Calculated properties

According to rev-vdW-DF2, NH2 adsorbed on Rh(111) precovered with 1.9 (EtCp) per nm² (1.57 nm² cell) has a shortest N-Rh distance (adsorbate N, surface Rh) of 2.07 Å and an intra-adsorbate N–H bond length of 1.02 Å.